Computed values

amorphous InGaZnO4 of low density (5.53 g/cm³), O atom (bonded to 1 Ga and 2 Zn; 3.81 Å from the defect) at an O vacancy (charge +2; the missing O was bonded to 1 In, 2 Ga and 1 Zn; nearest metals Ga at 2.1 Å, Ga at 2.2 Å, In at 2.5 Å, Zn at 2.8 Å and Ga at 3.7 Å) | DFT-r2SCAN (remark: such values missed their lab check; a learned potential made the glass; the sign means little, as η is near 1) | ¹⁷O C_Q 4.16 MHz | ηQ 0.94
amorphous oxide with a metal composition of In:Ga:Zn = 1:2:1, O atom (bonded to 1 In, 2 Ga and 1 Zn; 2.91 Å from the defect) at an O vacancy holding one H (charge +1; as H on metal; the missing O was bonded to 3 Ga; nearest metals Ga at 1.7 Å, Ga at 2.7 Å, Zn at 3.2 Å, Ga at 3.3 Å and Zn at 3.5 Å) | LAK on r2SCAN geometries (remark: such values missed their lab check; a learned potential made the glass) | ¹⁷O C_Q -2.44 MHz
amorphous oxide with a metal composition of In:Ga:Zn = 2:2:1, O atom (bonded to 1 In, 1 Ga and 1 Zn at 1.82 to 2.11 Å), quenched sample no. 6, free of defects | DFT-r2SCAN (remark: such values missed their lab check; a learned potential made the glass) | ¹⁷O C_Q -3.15 MHz | ηQ 0.34
amorphous oxide with a metal composition of In:Ga:Zn = 1:1:4, O atom (bonded to 2 In and 2 Zn at 1.94 to 2.63 Å), quenched sample no. 2, free of defects | DFT-r2SCAN (remark: such values missed their lab check; a learned potential made the glass) | ¹⁷O C_Q 3.76 MHz | ηQ 0.28
amorphous oxide with a metal composition of In:Ga:Zn = 2:1:1, O atom (bonded to 2 In, 1 Ga and 1 Zn; 3.32 Å from the defect) at an O vacancy holding one H (charge +1; as H on metal; the missing O was bonded to 1 In and 2 Ga; nearest metals Ga at 1.8 Å, In at 2.0 Å, Ga at 2.7 Å, Zn at 3.2 Å and In at 3.3 Å) | LAK on r2SCAN geometries (remark: such values missed their lab check; a learned potential made the glass) | ¹⁷O C_Q -2.48 MHz